First-principles data

Crystal  Space group  Method  Result
hexagonal SnW<sub>3</sub>O<sub>9</sub>  P6/mmm, #191  DFT (r2SCAN)  formation energy -2.1 eV per atom
orthorhombic K<sub>2</sub>SiAs<sub>2</sub>  Ibam, #72  hybrid DFT (HSE06)  calculated band gap 1.7 eV